DFT results

| crystal | space group | functional | remark | ZnTe–ZnS mixing energy (P63mc endmembers as reference) [meV atom⁻¹] |
|---|---|---|---|---|
| Zn3TeS2 | Cmc21 | OFR2 | doubtful: it includes the strain energy of another functional's geometry | 28.58 |